Calculated properties

- GeBiSbTe4, neutral Te vacancy (next to 3 Bi) in a sheet, 28-atom cell: GGA-PBE height difference Δz between the highest and lowest atoms 10.89 Å, average outward breathing displacement of the defect's nearest neighbours -0.094 Å, maximum change in position of a host atom 0.155 Å
- aluminium antimonide (space group P3m1, #156): r²SCAN theoretical largest energy gap near the Fermi level 1.372 eV, theoretical gap between the highest occupied and lowest unoccupied levels 1.372 eV; vs experiment: AlSb (F-43m): band gap = 1.58 eV (indirect)
- Pt2Mo-type VNi$_{2}$ (001) surface, 3.8 Å film: PET-OMAD-S (machine-learned potential) γ$_{surf}$ 2.91 J/m²
- α-dibismuth triselenide, two-dimensional structure, 1 layer: PBE+D3(BJ) electron affinity χ 4.99 eV